First-principles data

r2SCAN+rVV10 run on film of C-type Dy₂O₃(110) on trigonal Te(10-10) finished: work of separation = 0.518 J m-2, shortest distance across the interface = 2.10 angstrom, potential step due to the interface dipole = -1.23 eV